Computed values

crystal, case, functional, remark, energy relative to the polar Pca21 film [meV per formula unit]
Ce-alloyed polar Pca2₁ Hf0.5Zr0.5O2 with Ce on 6.25% of cation sites, "lattice-matched to the polar phase's (001) plane under -3% biaxial strain, own minimum-energy orientation, cation disorder from a single Hf15Zr15Ce2O64 SQS", r²SCAN+rVV10, not checked against measurements, -63.3